Simulation summary

At the r2SCAN and HSE06 level, copper metaborate CuB₂O₄ shows a single-crystal elastic constant C11 of 388 GPa, a single-crystal elastic constant C12 of 100 GPa, a single-crystal elastic constant C13 of 107 GPa, a single-crystal elastic constant C33 of 313 GPa, a single-crystal elastic constant C44 of 112 GPa and a single-crystal elastic constant C66 of 92.5 GPa.

At the r2SCAN+U and HSE06 level, Sr3ZrV2O9 (C2) shows a single-crystal elastic constant C11 of 297 GPa, a single-crystal elastic constant C12 of 94.9 GPa, a single-crystal elastic constant C13 of 100 GPa, a single-crystal elastic constant C22 of 298 GPa, a single-crystal elastic constant C23 of 103 GPa and a single-crystal elastic constant C33 of 291 GPa.

At the r2SCAN+U and HSE06 level, aeschynite-type WCrYO₆ shows a single-crystal elastic constant C44 of 96.7 GPa, a single-crystal elastic constant C55 of 74.6 GPa and a single-crystal elastic constant C66 of 115 GPa.

According to DFT (r2SCAN), ZnSiAsP (Cc) has a single-crystal elastic constant C44 of 70.4 GPa, a single-crystal elastic constant C55 of 70.5 GPa, a single-crystal elastic constant C66 of 39.6 GPa, a single-crystal elastic constant C15 of -0.8 GPa, a single-crystal elastic constant C25 of 1.2 GPa and a single-crystal elastic constant C35 of -1.1 GPa.